Simulation summary

compound; space group; system; theory; remark; result
ZnLiC12; P6/mmm, #191; -; MACE-MPA-0 (machine-learned potential); doubtful: it relaxed to a cell whose proportions differ from the given one's by over 8%; volume 12.0 Å³ per atom
Fe2PtPdNi8; P2/m; -; PBE; -; volume 11.9 Å³ per atom
TaCrN2; P4/mmm, #123; -; PBEsol; -; volume 9.7 Å³ per atom
GeSc2TiO6; R3, #146; +2% (0001) biaxial strain; PBEsol; -; calculated smallest direct gap 1.805 eV